First-principles data

r2SCAN meta-GGA gives the (211) facet of orthorhombic B$_4$NdOs [Pbam, No. 55] an electron work function of 3.92 eV.

r2SCAN meta-GGA predicts that the (01-11) facet of trigonal Ir$_3$Si$_2$ [P-3m1, No. 164] has an electron work function of 5.09 eV.

r2SCAN meta-GGA predicts that the (041) facet of orthorhombic AlB$_2$W$_2$ [Cmmm, No. 65] has an electron work function of 4.65 eV.

r2SCAN meta-GGA predicts that the (201) facet of tetragonal Ga$_2$InSc$_2$ [P4/mbm, No. 127] has an electron work function of 4.18 eV.

r2SCAN meta-GGA predicts that the (201) surface of TbIrSi [Pnma] has an electron work function of 3.56 eV.

r²SCAN+rVV10 predicts that the (110) surface of PdPtIn2 [Fm-3m] has an electron work function of 4.67 eV.

r2SCAN meta-GGA predicts that the (0001) surface of InHf4S8 [R-3m] has an electron work function of 4.02 eV.

r2SCAN meta-GGA gives the (114) facet of tetragonal RuSn$_4$Sr [I4/mcm, No. 140] an electron work function of 3.70 eV.

r²SCAN+rVV10 gives the (331) surface of VTc2Ga [Fm-3m] an electron work function of 4.58 eV.

r2SCAN meta-GGA predicts that the (110) facet of tetragonal O$_6$TiW$_2$ [P4$_2$/mnm, No. 136] has an electron work function of 5.18 eV.

r2SCAN meta-GGA predicts that the (0001) facet of trigonal N$_{18}$Na$_8$Ta$_9$ [P-31m, No. 162] has an electron work function of 1.99 eV.